bare Ag(111) surface, surface Ag atom (bonded to 9 Ag, and to Cl and Mo of the adsorbate; level with the adsorbate-free surface's top heavy atom) beside the adsorbed product of the step MoCl5 → MoCl4* + Cl*, coverage 0.87 per nm²; PBEsol ΔSCF on r²SCAN+rVV10 geometries (remark: its lab check passed, but had no case like this; may be in another magnetic state; the product may have lower forms); Ag 3d5/2 core-level binding energy relative to E$_F$ (calibrated against one experimental peak): 367.41 eV; XPS chemical shift of Ag 3d5/2 from the substrate component: -0.91 eV